Simulation summary

TaSnSe2 [No. 194], B_i^{0}, 32-atom cell, from the pure elements by DFT-PBEsol (remark: doubtful: the cells may differ in a second way, such as a distortion that only some of them made, so their differences needn't come from the stated change) -> formation energy 2.07 eV
PdPtGe [No. 157], V_Pd^{0}, 27-atom cell, from the pure elements by DFT (LDA) (remark: doubtful: it includes the strain energy of another functional's geometry) -> formation energy 1.07 eV
CaB12Sn [Fm-3m], neutral Sn interstitial, 56-atom cell, from the pure elements by DFT-PBEsol -> formation energy 4.83 eV
Hf2Sn2S7Se [No. 6], V_S^{0} (site 6 of 7), 24-atom cell, from the pure elements by HSE06+D3(BJ) (remark: doubtful: it includes the strain energy of another functional's geometry) -> formation energy 2.53 eV
YC2 [C2/m], neutral C vacancy (next to 1 C), 24-atom cell, Y-rich by r²SCAN+rVV10 -> formation energy 0.37 eV
Ac4CoCl5 [No. 12], V_Ac^{0} (6-fold site), 30-atom cell, from the pure elements by r²SCAN+rVV10 (remark: doubtful: it includes the strain energy of another functional's geometry) -> formation energy 3.34 eV
Ba3Zr2TaO9 [No. 164], Ba_Zr^{0}, 30-atom cell, from the pure elements by DFT-r2SCAN -> formation energy 2.91 eV
AuCu4Sn [F-43m], neutral Sn vacancy, 24-atom cell, from the pure elements by DFT-PBEsol (remark: doubtful) -> formation energy 1.62 eV
PdCo2Ta4Se12, V_Se^{0} (site 6 of 6) in a sheet, 38-atom cell, from the pure elements by MACE-MPA-0 (machine-learned potential) -> formation energy 2.21 eV
TaRh6Pt5 [Cmmm], neutral Rh vacancy (next to 7 Pt, 4 Rh and 1 Ta), 36-atom cell, from the pure elements by DFT-r2SCAN -> formation energy 1.69 eV
K2YSbTe4 [No. 10], V_Y^{0}, 32-atom cell, from the pure elements by BLYP (remark: doubtful: it includes the strain energy of another functional's geometry) -> formation energy 6.75 eV
CsHF [No. 12], V_Cs^{0}, 24-atom cell, from the pure elements by DFT (LDA) (remark: doubtful: it includes the strain energy of another functional's geometry) -> formation energy 4.74 eV
Zr3AlO [No. 63], H_i^{0}, 30-atom cell, from the pure elements by MACE-MPA-0 (machine-learned potential) -> formation energy -0.74 eV
RhPd7 [Fm-3m], neutral B interstitial, 32-atom cell, Rh-rich by DFT-r2SCAN -> formation energy -1.09 eV
AuSnSb2 [No. 122], Au_Sb^{0}, 32-atom cell, from the pure elements by DFT (LDA) (remark: doubtful: it includes the strain energy of another functional's geometry) -> formation energy 1.40 eV
NaLa2TlTe4 [No. 10], V_Tl^{0}, 32-atom cell, from the pure elements by DFT-PBEsol -> formation energy 1.44 eV